First-principles data

- the intermediate in the aqueous cleavage of the Si-H bond of SiH2(GeH3)-H (a cluster model of SiGe) by HF2⁻ with NH4⁺, 3 further explicit waters, etchant at 1 mol/L, its parts already together, associative path; at this point: adduct: ωB97M-V/SMD//B3LYP-D4 Si-H Wiberg bond order (bond to the leaving group) 0.90, intrinsic atomic orbital charge on the central Si 0.72 e, intrinsic atomic orbital charge on the leaving H -0.19 e, Si-F Wiberg bond order (new bond) 0.32
- wurtzite GaN, pair made of substitutional B on the Ga site and substitutional In on the Ga site (B_Ga–In_Ga), charge +1, spin 1/2, about C1 symmetry, nucleus: N with 4 Ga at 1.95 Å, 2.98 Å from the atom with the most spin: DFT-HSE06 principal ¹⁴N hyperfine value (smallest in size) 1.76 MHz, principal ¹⁴N hyperfine value (middle in size) 1.80 MHz, principal ¹⁴N hyperfine value (largest in size) 9.29 MHz, core-polarization part of the isotropic ¹⁴N hyperfine coupling -2.40 MHz